First-principles data

When the etch step (*Ge)(*Si)(*SiCl)SiCl + HCl(g) → (*Ge)(*SiCl)SiCl2 + *SiH (HCl breaking the Si-Si back bond; Ge in place of one of the site's Si neighbours) on Cl-terminated Si(100)-(2×1) (one Cl per dimer atom) (1.18 nm² surface cell) is calculated with rev-vdW-DF2//r²SCAN+rVV10 (remark: r2SCAN+rVV10 missed its lab check on barriers; a higher saddle may lie on the way), the Ea (from the adsorbed state) is 1.50 eV, the ΔE‡ measured from the separated reactants is 1.36 eV, the backward activation energy Ea,b is 1.28 eV and the Ea,overall (largest value of later-state energy minus earlier-state energy) is 1.50 eV.

We ran HSE06-D3(BJ)//r²SCAN+rVV10 on the reaction N-H* + SiMe3(NMe2) → N-SiMe3* + HNMe2 (first ligand exchange) on α-cristobalite SiO2(101) at a coverage of 4.9 NH2 nm⁻² (1.63 nm² surface cell) (remark: r2SCAN+rVV10 missed its lab check on barriers; the surface is metastable, as it has a lower form) and found that its Ea from the adsorbed state is 1.33 eV, its apparent barrier referenced to separated reactants is 0.64 eV, its reverse activation energy from the adsorbed products is 1.59 eV and its max(Ej − Ei) over all states i and later states j of the reaction path, including the desorbed state is 1.33 eV.